Relaxed structures from a DFT study of AlH2Cp adsorbed on Al/Cu-terminated θ-CuAl2(101)

They can include metastable forms and reference structures, such as a clean host or a free molecule. Learned potentials proposed many of the starting structures, and made any amorphous part.

A slab (Al49C5Cu24H7), relaxed in rev-vdW-DF2 with the first 30 atoms held:
85
Lattice="12.0884 0 0 -3.0221 11.6434 0 0 0 22.5" pbc="T T F"
Al 3.979 2.763 6
Al 10.023 2.763 6
Al 0.957 6.644 6
Al 7.001 6.644 6
Al -2.065 10.525 6
Al 3.979 10.525 6
Cu 0 1.254 6.348
Cu 6.044 1.254 6.348
Cu 3.022 5.135 6.348
Cu 9.066 5.135 6.348
Cu 0 9.016 6.348
Cu 6.044 9.016 6.348
Al 0.957 3.626 6.696
Al 7.001 3.626 6.696
Al 3.979 7.507 6.696
Al 10.023 7.507 6.696
Al 0.957 11.388 6.696
Al 7.001 11.388 6.696
Al 2.065 1.235 7.896
Al 8.11 1.235 7.896
Al -0.957 5.116 7.896
Al 5.088 5.116 7.896
Al 2.065 8.997 7.896
Al 8.11 8.997 7.896
Cu 3.022 3.607 8.244
Cu 9.066 3.607 8.244
Cu 0 7.488 8.244
Cu 6.044 7.488 8.244
Cu 3.022 11.369 8.244
Cu 9.066 11.369 8.244
Al 5.089 2.091 8.595
Al 11.104 2.081 8.589
Al 2.055 5.963 8.596
Al 8.079 5.962 8.593
Al -0.969 9.847 8.591
Al 5.075 9.857 8.579
Al 3.987 7.469 9.741
Al 10.045 7.452 9.744
Al 0.974 3.558 9.754
Al 7.013 3.582 9.809
Al 0.969 11.323 9.756
Al 7.012 11.333 9.759
Cu 3.016 2.041 10.14
Cu 0.008 5.919 10.139
Cu 3.005 9.807 10.142
Cu 9.056 9.804 10.142
Cu 9.046 2.052 10.164
Cu 6.015 5.934 10.189
Al 0.971 0.491 10.508
Al 7.025 0.483 10.47
Al 3.998 4.392 10.485
Al 10.059 4.368 10.51
Al 0.965 8.255 10.496
Al 7.009 8.255 10.505
Al 5.05 1.966 11.605
Al 11.103 1.996 11.635
Al 8.128 5.884 11.576
Al 5.038 9.772 11.628
Al 2.074 5.885 11.66
Al -0.998 9.761 11.655
Cu 3.045 0.427 12.032
Cu 9.11 0.408 12.039
Cu 0.048 4.313 12.033
Cu 3.013 8.201 12.02
Cu 9.112 8.191 12.036
Cu 6.093 4.302 12.146
Al 1.682 2.519 12.337
Al -1.278 6.444 12.317
Al 1.659 10.284 12.346
Al 7.713 10.258 12.34
Al 7.65 2.385 12.361
Al 4.849 6.642 12.353
H 5.112 5.037 13.284
H 6.035 7.194 13.509
Al 6.974 5.772 14.009
H 9.234 4.151 15.228
C 8.426 4.809 15.543
H 9.38 6.837 15.454
C 8.503 6.227 15.653
H 6.701 3.403 15.786
C 7.093 4.416 15.828
C 7.218 6.712 16.021
C 6.337 5.592 16.118
H 6.941 7.755 16.154
H 5.279 5.629 16.367

A slab (Al49C5Cu24H7), relaxed in rev-vdW-DF2 with the first 30 atoms held:
85
Lattice="12.0884 0 0 -3.0221 11.6434 0 0 0 22.5" pbc="T T F"
Al 3.979 2.763 6
Al 10.023 2.763 6
Al 0.957 6.644 6
Al 7.001 6.644 6
Al -2.065 10.525 6
Al 3.979 10.525 6
Cu 0 1.254 6.348
Cu 6.044 1.254 6.348
Cu 3.022 5.135 6.348
Cu 9.066 5.135 6.348
Cu 0 9.016 6.348
Cu 6.044 9.016 6.348
Al 0.957 3.626 6.696
Al 7.001 3.626 6.696
Al 3.979 7.507 6.696
Al 10.023 7.507 6.696
Al 0.957 11.388 6.696
Al 7.001 11.388 6.696
Al 2.065 1.235 7.896
Al 8.11 1.235 7.896
Al -0.957 5.116 7.896
Al 5.088 5.116 7.896
Al 2.065 8.997 7.896
Al 8.11 8.997 7.896
Cu 3.022 3.607 8.244
Cu 9.066 3.607 8.244
Cu 0 7.488 8.244
Cu 6.044 7.488 8.244
Cu 3.022 11.369 8.244
Cu 9.066 11.369 8.244
Al 5.061 2.075 8.581
Al 11.117 2.069 8.611
Al 2.052 5.972 8.588
Al 8.078 5.957 8.588
Al 5.068 9.849 8.583
Al -0.974 9.852 8.589
Al 0.965 3.582 9.742
Al 7 3.574 9.742
Al 3.993 7.467 9.741
Al 10.02 7.455 9.746
Al 0.978 11.332 9.754
Al 7.007 11.323 9.76
Cu 9.053 2.038 10.13
Cu -0.037 5.935 10.129
Cu 9.045 9.804 10.143
Cu 3.042 2.049 10.212
Cu 6.011 5.915 10.152
Cu 3.01 9.806 10.151
Al 0.932 0.521 10.522
Al 3.994 4.344 10.483
Al 10.018 4.38 10.5
Al 0.969 8.256 10.489
Al 6.992 8.259 10.509
Al 6.981 0.511 10.558
Al 1.985 5.88 11.636
Al 8.055 5.876 11.639
Al 5.051 9.772 11.636
Al 11.125 2.042 11.691
Al -1.031 9.711 11.654
Al 5.062 1.924 11.785
Cu 2.962 0.366 12.001
Cu 9.112 0.448 12.037
Cu -0.013 4.333 12.012
Cu 3.052 8.176 12.03
Cu 9.058 8.175 12.031
Cu 6.047 4.32 12.066
Al 7.826 2.624 12.288
Al 1.871 2.813 12.324
Al 4.635 6.345 12.31
Al -1.363 6.416 12.345
Al 1.628 10.238 12.336
Al 7.712 10.283 12.343
H 4.621 1.893 13.456
H 2.96 3.503 13.511
Al 4.651 3.635 13.99
H 6.819 5.28 15.43
H 6.778 2.6 15.742
C 5.946 4.682 15.68
H 4.298 6.197 15.729
C 5.923 3.268 15.819
C 4.619 5.162 15.826
C 4.572 2.873 16.073
C 3.77 4.05 16.074
H 4.221 1.856 16.226
H 2.691 4.085 16.203

A slab (Al49C5Cu24H7), relaxed in rev-vdW-DF2 with the first 30 atoms held:
85
Lattice="12.0884 0 0 -3.0221 11.6434 0 0 0 22.5" pbc="T T F"
Al 3.979 2.763 6
Al 10.023 2.763 6
Al 0.957 6.644 6
Al 7.001 6.644 6
Al -2.065 10.525 6
Al 3.979 10.525 6
Cu 0 1.254 6.348
Cu 6.044 1.254 6.348
Cu 3.022 5.135 6.348
Cu 9.066 5.135 6.348
Cu 0 9.016 6.348
Cu 6.044 9.016 6.348
Al 0.957 3.626 6.696
Al 7.001 3.626 6.696
Al 3.979 7.507 6.696
Al 10.023 7.507 6.696
Al 0.957 11.388 6.696
Al 7.001 11.388 6.696
Al 2.065 1.235 7.896
Al 8.11 1.235 7.896
Al -0.957 5.116 7.896
Al 5.088 5.116 7.896
Al 2.065 8.997 7.896
Al 8.11 8.997 7.896
Cu 3.022 3.607 8.244
Cu 9.066 3.607 8.244
Cu 0 7.488 8.244
Cu 6.044 7.488 8.244
Cu 3.022 11.369 8.244
Cu 9.066 11.369 8.244
Al 5.064 2.069 8.587
Al 11.094 2.067 8.557
Al 2.054 5.981 8.579
Al 8.092 5.961 8.6
Al 5.061 9.84 8.584
Al -0.963 9.856 8.574
Al 0.962 3.567 9.677
Al 6.983 3.561 9.745
Al 10.024 7.485 9.719
Al 0.989 11.314 9.747
Al 7.008 11.32 9.735
Al 3.996 7.443 9.767
Cu 6.029 5.919 10.143
Cu 3.024 9.801 10.148
Cu 9.063 9.8 10.147
Cu 3.028 2.049 10.173
Cu 9.042 2.063 10.165
Cu -0.033 5.954 10.158
Al 1.024 0.442 10.513
Al 7.013 0.512 10.534
Al 4.012 4.366 10.516
Al 10.006 4.408 10.462
Al 0.977 8.267 10.509
Al 7.014 8.261 10.498
Al 11.122 1.934 11.512
Al 2.032 5.868 11.626
Al 5.115 2.012 11.675
Al 8.018 5.901 11.674
Al -0.99 9.725 11.685
Al 5.049 9.761 11.651
Cu 0.063 4.268 11.874
Cu 3.091 0.41 11.996
Cu 9.097 0.428 12.004
Cu 3.059 8.175 12.038
Cu 9.097 8.185 12.022
Cu 6.086 4.294 12.051
Al 1.681 10.26 12.347
Al 7.708 10.275 12.335
Al 1.641 2.504 12.378
Al 7.99 2.772 12.403
Al -1.419 6.364 12.4
Al 4.691 6.371 12.363
H 9.272 3.279 13.729
Al 10.83 3.952 13.79
H 10.346 5.593 14.058
H 2.373 1.398 14.703
C 1.647 2.198 14.853
H 2.955 4.028 15.036
H -0.251 1.053 15.069
C 0.285 1.999 15.125
C 1.97 3.576 15.145
C -0.282 3.264 15.521
C 0.822 4.217 15.56
H 0.737 5.263 15.852
H 10.942 3.323 16.194

A slab (Al49C5Cu24H7), relaxed in rev-vdW-DF2 with the first 30 atoms held:
85
Lattice="12.0884 0 0 -3.0221 11.6434 0 0 0 22.5" pbc="T T F"
Al 3.979 2.763 6
Al 10.023 2.763 6
Al 0.957 6.644 6
Al 7.001 6.644 6
Al -2.065 10.525 6
Al 3.979 10.525 6
Cu 0 1.254 6.348
Cu 6.044 1.254 6.348
Cu 3.022 5.135 6.348
Cu 9.066 5.135 6.348
Cu 0 9.016 6.348
Cu 6.044 9.016 6.348
Al 0.957 3.626 6.696
Al 7.001 3.626 6.696
Al 3.979 7.507 6.696
Al 10.023 7.507 6.696
Al 0.957 11.388 6.696
Al 7.001 11.388 6.696
Al 2.065 1.235 7.896
Al 8.11 1.235 7.896
Al -0.957 5.116 7.896
Al 5.088 5.116 7.896
Al 2.065 8.997 7.896
Al 8.11 8.997 7.896
Cu 3.022 3.607 8.244
Cu 9.066 3.607 8.244
Cu 0 7.488 8.244
Cu 6.044 7.488 8.244
Cu 3.022 11.369 8.244
Cu 9.066 11.369 8.244
Al 5.062 2.079 8.581
Al 11.104 2.075 8.577
Al 8.073 5.944 8.577
Al 2.03 5.961 8.588
Al -0.971 9.854 8.574
Al 5.074 9.85 8.585
Al 0.969 3.548 9.71
Al 3.993 7.441 9.745
Al 9.995 7.477 9.697
Al 7.014 11.343 9.741
Al 7.01 3.556 9.754
Al 0.97 11.331 9.751
Cu 2.999 2.023 10.145
Cu 3.015 9.799 10.138
Cu 9.043 9.817 10.124
Cu 9.05 2.049 10.15
Cu -0.055 5.941 10.179
Cu 6.049 5.914 10.19
Al 0.95 0.493 10.505
Al 7.029 0.474 10.495
Al 3.986 4.338 10.484
Al 7.022 8.221 10.503
Al 0.965 8.271 10.495
Al 9.943 4.425 10.606
Al 11.082 1.988 11.63
Al 2.042 5.869 11.556
Al 5.047 9.736 11.644
Al -0.992 9.766 11.628
Al 5.023 1.928 11.657
Al 8.009 5.867 11.83
Cu 0.039 4.266 11.936
Cu 3.023 0.405 12.036
Cu 9.097 0.405 12.031
Cu 5.99 4.226 12.012
Cu 3.035 8.185 12.019
Cu 9.107 8.249 11.973
Al 1.655 2.491 12.348
Al 7.679 2.473 12.342
Al 4.648 6.373 12.32
Al -1.246 6.601 12.334
Al 7.702 10.25 12.33
Al 1.691 10.302 12.327
H 7.68 5.948 13.568
H 0.796 6.71 14.086
Al 8.29 7.502 14.071
C -0.195 6.931 14.487
H -1.166 4.904 14.568
C -1.233 5.982 14.717
H 7.138 8.037 15.039
C -0.595 8.176 15.032
H -0.025 9.101 14.98
C 9.805 6.658 15.42
C -1.846 8.013 15.629
H 9.041 6.142 16.008
H 9.686 8.778 16.17

A slab (Al49C5Cu24H7), relaxed in rev-vdW-DF2 with the first 30 atoms held:
85
Lattice="12.0884 0 0 -3.0221 11.6434 0 0 0 22.5" pbc="T T F"
Al 3.979 2.763 6
Al 10.023 2.763 6
Al 0.957 6.644 6
Al 7.001 6.644 6
Al -2.065 10.525 6
Al 3.979 10.525 6
Cu 0 1.254 6.348
Cu 6.044 1.254 6.348
Cu 3.022 5.135 6.348
Cu 9.066 5.135 6.348
Cu 0 9.016 6.348
Cu 6.044 9.016 6.348
Al 0.957 3.626 6.696
Al 7.001 3.626 6.696
Al 3.979 7.507 6.696
Al 10.023 7.507 6.696
Al 0.957 11.388 6.696
Al 7.001 11.388 6.696
Al 2.065 1.235 7.896
Al 8.11 1.235 7.896
Al -0.957 5.116 7.896
Al 5.088 5.116 7.896
Al 2.065 8.997 7.896
Al 8.11 8.997 7.896
Cu 3.022 3.607 8.244
Cu 9.066 3.607 8.244
Cu 0 7.488 8.244
Cu 6.044 7.488 8.244
Cu 3.022 11.369 8.244
Cu 9.066 11.369 8.244
Al 5.065 2.079 8.578
Al 11.116 2.087 8.582
Al 8.063 5.94 8.56
Al 2.033 5.966 8.59
Al 5.072 9.836 8.616
Al -0.978 9.857 8.582
Al 0.972 3.564 9.735
Al 10.011 7.457 9.662
Al 0.966 11.333 9.738
Al 7.021 11.354 9.741
Al 7.006 3.553 9.753
Al 3.971 7.445 9.758
Cu 3.009 2.045 10.134
Cu 9.049 2.027 10.134
Cu 5.99 5.905 10.133
Cu 2.986 9.794 10.142
Cu -0.033 5.946 10.175
Cu 9.064 9.837 10.202
Al 0.985 0.483 10.534
Al 7.018 0.48 10.496
Al 10.037 4.323 10.508
Al 3.966 4.367 10.509
Al 6.945 8.251 10.477
Al 0.87 8.307 10.577
Al 5.06 1.999 11.633
Al 8.017 5.797 11.571
Al 2.017 5.886 11.634
Al 11.079 1.965 11.667
Al 5.007 9.767 11.698
Cu 9.009 8.063 11.849
Al -1.025 9.82 11.825
Cu 9.08 0.418 12.023
Cu 3.086 0.468 12.021
Cu 0.022 4.284 11.982
Cu 6.04 4.291 12.035
Cu 3.023 8.186 12.035
Al 1.661 2.517 12.333
Al 7.712 2.511 12.333
Al -1.435 6.375 12.314
Al 4.663 6.385 12.344
Al 1.721 10.337 12.327
Al 7.659 10.252 12.359
H -1.327 10 13.661
Al 9.51 8.914 13.959
H 8.318 10.177 14.088
H -0.685 5.124 14.671
H 8.718 4.844 14.844
C -1.394 5.917 14.914
C 9.28 5.745 15.088
C -1.045 7.209 15.334
H -0.041 7.628 15.377
C 8.75 6.919 15.59
C 9.831 7.889 15.728
H 7.706 7.106 15.835
H 9.823 8.71 16.453

A slab (Al49C5Cu24H7), relaxed in rev-vdW-DF2 with the first 30 atoms held:
85
Lattice="12.0884 0 0 -3.0221 11.6434 0 0 0 22.5" pbc="T T F"
Al 3.979 2.763 6
Al 10.023 2.763 6
Al 0.957 6.644 6
Al 7.001 6.644 6
Al -2.065 10.525 6
Al 3.979 10.525 6
Cu 0 1.254 6.348
Cu 6.044 1.254 6.348
Cu 3.022 5.135 6.348
Cu 9.066 5.135 6.348
Cu 0 9.016 6.348
Cu 6.044 9.016 6.348
Al 0.957 3.626 6.696
Al 7.001 3.626 6.696
Al 3.979 7.507 6.696
Al 10.023 7.507 6.696
Al 0.957 11.388 6.696
Al 7.001 11.388 6.696
Al 2.065 1.235 7.896
Al 8.11 1.235 7.896
Al -0.957 5.116 7.896
Al 5.088 5.116 7.896
Al 2.065 8.997 7.896
Al 8.11 8.997 7.896
Cu 3.022 3.607 8.244
Cu 9.066 3.607 8.244
Cu 0 7.488 8.244
Cu 6.044 7.488 8.244
Cu 3.022 11.369 8.244
Cu 9.066 11.369 8.244
Al 5.057 2.081 8.594
Al 11.121 2.082 8.596
Al 2.053 5.975 8.579
Al 8.097 5.966 8.59
Al 5.06 9.843 8.589
Al -0.956 9.852 8.595
Al 0.965 3.587 9.742
Al 7.023 3.571 9.745
Al 10.035 7.441 9.756
Al 3.989 7.452 9.759
Al 0.968 11.344 9.806
Al 7.018 11.32 9.754
Cu 9.074 2.038 10.14
Cu -0.017 5.925 10.142
Cu 6.034 5.923 10.142
Cu 9.06 9.803 10.139
Cu 2.993 2.053 10.189
Cu 3.003 9.814 10.164
Al 0.975 0.511 10.485
Al 7.036 0.487 10.51
Al 3.987 4.373 10.505
Al 10.033 4.373 10.496
Al 0.982 8.243 10.469
Al 7.015 8.253 10.508
Al 5.104 2.003 11.577
Al 2.016 5.889 11.63
Al -0.994 9.725 11.604
Al 5.059 9.758 11.636
Al 11.14 2.004 11.661
Al 8.069 5.879 11.655
Cu 9.113 0.432 12.033
Cu -0.007 4.319 12.022
Cu 6.091 4.31 12.035
Cu 3.066 8.169 12.039
Cu 9.09 8.189 12.032
Cu 3.068 0.417 12.142
Al 7.786 2.562 12.32
Al -1.362 6.402 12.346
Al 4.691 6.376 12.341
Al 7.726 10.282 12.336
Al 1.832 2.762 12.357
Al 1.606 10.147 12.357
H 2.09 1.148 13.284
H 3.019 3.297 13.52
Al 3.946 1.863 14.012
H 6.442 0.582 15.178
C 5.532 1.076 15.515
H 6.12 3.241 15.518
C 5.361 2.48 15.684
H 1.058 11.026 15.687
C 4.29 0.446 15.775
C 3.338 1.458 16.104
C 4.011 2.717 16.065
H 3.557 3.689 16.243
H 2.29 1.298 16.347
